GeSeSO8 (Cm)
functional: r²SCAN+rVV10
cell volume per atom: 12.9 Å^3/atom

ScPtCo2 (P4/mmm), at 10 GPa
functional: PET-OMat-S (machine-learned potential)
remark: doubtful: it relaxed to a cell whose proportions differ from the given one's by over 8%
cell volume per atom: 13.1 Å^3/atom

CaMn2As2 (P-3m1)
functional: HSE06 hybrid DFT
remark: not the ground state
cell volume per atom: 23.0 Å^3/atom

CdCuAg4 (C2/m)
functional: DFT (PBEsol)
cell volume per atom: 16.3 Å^3/atom